Computed values

## Al<sub>2</sub>GaInSb<sub>2</sub>As<sub>2</sub> (#8), +3.6% uniaxial strain along [010], other dimensions held
PET-MAD-S 1.6 (machine-learned potential) results
remark: without LO-TO splitting
ω<sub>max</sub>(Γ): 329 cm-1

## Zn<sub>4</sub>BeSe<sub>5</sub> (#119)
PET-MAD-S 1.6 (machine-learned potential) results
remark: without LO-TO splitting
ω<sub>max</sub>(Γ): 507 cm-1

## RuWTa<sub>2</sub> (#225)
SevenNet-0 (machine-learned potential) results
remark: without LO-TO splitting
ω<sub>max</sub>(Γ): 101 cm-1

## CaCo2Ge2 (I4/mmm), on the lattice of BaCo2Ge2
r2SCAN results
remark: without LO-TO splitting
ω<sub>max</sub>(Γ): 277 cm-1

## SrPdH4 (Immm), +4.5% shear strain between [001] and [100]
vdW-DF2 results
remark: without LO-TO splitting
ω<sub>max</sub>(Γ): 1832 cm-1

## CaRb<sub>2</sub>Cl<sub>4</sub> (#139)
r2SCAN results
remark: without LO-TO splitting
ω<sub>max</sub>(Γ): 303 cm-1

## Zn<sub>2</sub>Mg<sub>3</sub>O<sub>5</sub> (#12), -0.75% biaxial strain in the (010) plane
MACE-MPA-0 (machine-learned potential) results
remark: without LO-TO splitting
ω<sub>max</sub>(Γ): 529 cm-1

## Hf<sub>2</sub>SiO (#194), +1% biaxial strain in the (0001) plane
HSE06 results
remark: without LO-TO splitting
ω<sub>max</sub>(Γ): 456 cm-1